First-principles data

[HSE12] NiPdRu2Ge4 [Pm]: density of states within about 0.4 eV of the Fermi energy = 0.170 states/eV per atom
[MACE-MPA-0 (machine-learned potential)] ordered CdSnP0.5Sb1.5 [C2], neutral missing phosphorus atom (v_P), supercell size: 32 atoms, reference: pure elements: E_form = 0.82 eV
[MS-PBEl] Pb5CdS6 [P-3m1] (remark: doubtful: it includes the strain energy of another functional's geometry): heat of formation = -0.44 eV atom⁻¹
[HSE12] Sc2InAl2N5 [Imm2]: calculated minimum direct energy gap = 3.082 eV
[PBEsol] Nb3Mo3PtAl [R3], Hg substituting for Al, 1 in 4: density of states within about 0.4 eV of the Fermi energy = 1.039 states/eV per atom
[r²SCAN+D3(BJ)] RbLiSnCl6 [P312]: heat of formation = -1.70 eV atom⁻¹
[LDA] Al3Cu2CoZrSc2 [Amm2]: density of states within about 0.4 eV of the Fermi energy = 0.873 states/eV per atom
[PBEsol] BiAg3Se4 [Pmn2_1], chlorine incorporated on the selenium sublattice (Cl_Se) (site 1 of 3), 1 out of 16: energy of substitution = -1.15 eV
[r²SCAN+D3(BJ)] ordered Ga0.75Al0.25P [I2_12_12_1], neutral missing phosphorus atom (v_P) (next to 4 Ga), cell size N_atoms = 32 (remark: doubtful): calculated widest gap in the density of states around EF = 0.503 eV
[r²SCAN+D3(BJ)] AlIn2As3 [P6_3mc], zinc incorporated on the indium sublattice (Zn_In) (site 1 of 2), 1 out of 16: calculated widest gap in the density of states around EF = 0.760 eV, calculated highest occupied to lowest unoccupied eigenvalue gap = 0.000 eV
[EAM (force field)] CoNi3Cu4 [R3m], (11-20) surface, 6.2 Å film: E_surf = 1.89 J/m²
[r²SCAN-L] RuV7 [Im-3m], neutral missing ruthenium atom (Va_Ru), cell size N_atoms = 32: density of states within about 0.4 eV of the Fermi energy = 1.372 states/eV per atom